Formula & Space group & System & Theory & Remark & Result \\
\hline
ScAl$_3$O$_6$ & R32, no. 155 & R32 atomic arrangement with 50% mixed pairs & PBEsol & - & directionally averaged hole effective mass (harmonic mean) 1.166 m_0; energy difference ΔE with respect to the R3 ordered configuration 33.33 meV per atom \\
NaAg4Br5 & C2/m & +0.8% biaxial strain in the (001) plane & PBE & doubtful & directionally averaged hole effective mass (harmonic mean) 0.773 m_0 \\